Formula	Symmetry	System	Functional	Long-wave refractive index by independent particles	Long-wave birefringence by independent particles
NaLi2H3	Immm	gap: HSE06, wavelength: 589, thickness: 500	r2SCAN with independent particles and HSE06's gap, at long wavelengths	1.76	0.031
Y2O2(O2)	C2/m	gap: HSE06, wavelength: 589, thickness: 500	r2SCAN+rVV10 with independent particles and HSE06's gap, at long wavelengths	1.92	0.142
niobium oxydibromide	P-1	gap: HSE06, wavelength: 589, thickness: 500	r2SCAN with independent particles and HSE06's gap, at long wavelengths	2.35	0.412
SrBr2O4	Fddd	gap: HSE06, wavelength: 589, thickness: 500	r2SCAN with independent particles and HSE06's gap, at long wavelengths	1.92	0.453